DFT results

* B1 NbC: r2SCAN electronic density of states near the Fermi level (within about 0.2 eV) 0.354 states/eV per atom, average band velocity magnitude at EF 8.444 10⁵ m/s